{"formula": "Mo_Al defect near the amorphous Al₂O₃/1L MoS₂ interface", "case": "2.9 Å into the amorphous Al2O3 from interface 1, at a site bonded to 4 O", "xc": "TASK", "remark": "one site in one model; the glass itself may hold the carrier; the same calculation in HSE06 missed its lab check", "trap energy above the valence band of 1L MoS₂, +3/+2 transition [eV]": 0.10}
{"formula": "a Mo vacancy near the interface of amorphous HfO2 on monolayer MoS2", "case": "3.1 Å into the monolayer MoS2 from interface 2, at a site bonded to 6 S", "xc": "HSE06+D3(BJ)", "remark": "one site in one model; a metastable level; the carrier is trapped on other atoms nearby; not converged with the cell's size; this method missed its lab check", "trap energy above the valence band of 1L MoS₂, +1/0 transition [eV]": 1.27, "depth of the (+1/0) trap level below the conduction band edge of monolayer MoS₂ [eV]": 0.85, "thermodynamic transition level ε(+1/0) relative to the valence band maximum of amorphous HfO₂ [eV]": 2.18, "trap level (+1/0) below EC of a-HfO₂ [eV]": 3.37}